## CsRb2CrO4 in I-42m
r²SCAN+U shifted to the HSE06 gap results
ordinary index no at 589 nm (E ⊥ c): 1.77
real part of the refractive index for E ∥ c at 589 nm: 1.76

## Na3IO4 in Pmn21
r2SCAN meta-GGA results
average Bader volume of Na: 8.3 Å^3
average Bader volume of I: 16.5 Å^3
average Bader volume of O: 16.7 Å^3

## ZrTi4In in Cmmm
r2SCAN meta-GGA results
largest local spin moment inside an integration sphere: 0.59 μ_B

## RbUI6 in C2/m
r²SCAN+rVV10 results
density of states effective mass for electrons: 7.9 m₀
effective density of states at the conduction band edge at room temperature: 5.6e+20 cm⁻³
CB1–CB2 separation within the CBM spin channel: 0.00 eV
hole mass: 1.0 m₀
mh* (DOS): 1.2 m₀
300 K effective density of valence-band states NV: 3.2e+19 cm⁻³

## TlH2F3 in C2/c
r2SCAN meta-GGA results
electron effective mass along the b axis: 0.68 m₀
electron effective mass me* at 13° from a: 0.72 m₀
electron effective mass along a direction 13° from the reciprocal axis c*: 1.0 m₀

## Y6AgGe2 in P-62m
r2SCAN meta-GGA results
density of states at the Fermi level: 0.44 per eV per atom

## PdAuGa2 in P21/m
r2SCAN meta-GGA results
reflectance at 450 nm: 61 %
reflectance at 550 nm: 69 %
reflectance at 633 nm: 68 %
reflectance at 650 nm: 67 %

## RuI2Cl in Amm2
HSE06 hybrid DFT results
calculated minimum direct band gap: 0.83 eV
calculated Eg (with SOC): 0.76 eV
calculated minimum direct band gap with spin-orbit coupling: 0.76 eV

## ZrPd2Pt5 in Fmmm
r2SCAN meta-GGA results
density of states at the Fermi level with spin-orbit coupling: 0.81 per eV per atom

## Sc4Mg3Pt in P4/mmm
r2SCAN meta-GGA results
reflectance at 450 nm: 51 %
reflectance at 550 nm: 52 %
reflectance at 633 nm: 53 %
reflectance at 650 nm: 54 %

## LaPt4Cu in P-6m2
r2SCAN meta-GGA results
dNN(Pt–Cu): 2.64 angstrom
shortest Pt–Pt distance: 2.66 angstrom
dNN(La–Pt): 3.12 angstrom

## Ba2Cr2OSe2F2 in I4/mmm
r2SCAN meta-GGA results
real part of the dielectric constant at a wavelength of 633 nm: 7.3
imaginary permittivity ε″ at 633 nm: 1.2

## Ca2IrGa3 in P63/mmc
r2SCAN meta-GGA results
E_f: -0.69 eV atom⁻¹

## ZrTiBi4 in I422
r²SCAN+rVV10 results
reflectance at 450 nm: 58 %
reflectance at 550 nm: 58 %
reflectance at 633 nm: 58 %
reflectance at 650 nm: 58 %

## Sr3Rh4Ge4 in I-43m
r2SCAN meta-GGA results
volume-normalised absorption cross-section of a small spherical particle in water over 400–700 nm: 21 μm²/μm³
volume-normalised absorption cross-section of a small spherical particle in water over 700–1350 nm: 7.9 μm²/μm³

## NaMg2IO6 in Pnnm
r²SCAN shifted to the HSE06 gap results
n∞: 1.74
electronic contribution to the dielectric constant: 3.02
real refractive index (589 nm): 1.76
long-wavelength birefringence: 0.050
birefringence at 589 nm: 0.053
Abbe's number: 48

## BaLa2CoO5 in Immm
r²SCAN+U results
me*[001]: 0.63 m₀
electron effective mass along the b axis: 0.98 m₀
electron effective mass me* along the a direction: 1.6 m₀

## SrBi2InO6 in R3
HSE06 hybrid DFT results
calculated electronic band gap: 0.00 eV

## La2SbO5F in P21/c
r2SCAN meta-GGA results
occupation n_5p per Sb atom: 1.1
VBM-referenced center of mass of the occupied Sb 5p partial DOS: -4.01 eV
occupation n_2p per O atom: 4.9
VBM-referenced center of mass of the occupied O 2p partial DOS: -1.68 eV
occupation n_2p per F atom: 5.5
VBM-referenced center of mass of the occupied F 2p partial DOS: -3.61 eV

## Zr4AlC3 in P63/mmc
r2SCAN meta-GGA results
Al-site Vzz: -5.16 ×10²¹ V/m²
asymmetry parameter of the electric field gradient at Al: 0.00
size of the Al NMR quadrupolar coupling CQ: 18.3 MHz
maximum aluminum nuclear quadrupole resonance (NQR) frequency: 5.49 MHz

## K4NaCuAs2 in P63/mmc
r²SCAN+rVV10 results
cell volume per atom: 31.4 Å3/atom

## YNbCo2Sb2 in Pmn21
GW (G0W0 from r²SCAN) results
calculated electronic band gap: 1.07 eV

## C17H15BrO2 in P21
r²SCAN+rVV10 results
mean net atomic charge of C from Bader analysis: 0.09 e
mean net atomic charge of H from Bader analysis: 0.06 e
mean net atomic charge of O from Bader analysis: -1.18 e
mean net atomic charge of Br from Bader analysis: -0.10 e

## Rb2IrBr2Cl4 in I4/mmm
HSE06 hybrid DFT results
calculated minimum direct band gap: 1.22 eV